Computed values

TiN; r²SCAN0; heat of formation -1.91 eV/atom [measured: formation enthalpy = -338 kJ/mol (rock-salt (B1), 293 K)]
La₂BaS₄ (Pnma); r²SCAN+rVV10 and r²SCAN; polaronic hole mass 3.6 mₑ
B₆C (R3̄m), electrons in the conduction band; HSE06 with spin–orbit coupling; 300 K Seebeck coefficient when doped to 1e+18 carriers per cubic centimeter -64 μV/K; 300 K Seebeck coefficient when doped to 1e+19 carriers per cubic centimeter -194 μV/K; 300 K Seebeck coefficient when doped to 1e+20 carriers per cubic centimeter -78 μV/K
AuPt₉Cr₂ (P4/mmm); r2SCAN meta-GGA; Au quadrupolar coupling constant CQ (absolute value) 60.3 MHz; highest-frequency Au NQR line 30.1 MHz
Np₃O₈ (Cmmm); r2SCAN meta-GGA; heat of formation -3.15 eV/atom
rhombohedral CrGeTe₃(0001) deposited on trigonal CaMg₂Sb₂(0001); r²SCAN+rVV10 with HSE06 band edges; valence band offset ΔEv (positive if lower in CaMg₂Sb₂) -0.50 eV; conduction band offset ΔEc (positive if lower in CaMg₂Sb₂) -1.12 eV
Y₆Ge₃S₁₄ (P3); HSE06 with spin–orbit coupling; intrinsic Seebeck coefficient at 900 K -857 μV/K
AuAgRhSc (Pmmm), 197Au Mössbauer spectrum; r2SCAN meta-GGA; ΔEQ(Au) 1.87 mm/s; main component Vzz of the EFG tensor at Au 17.2 ×10²¹ V/m²; EFG asymmetry (Au) 0.36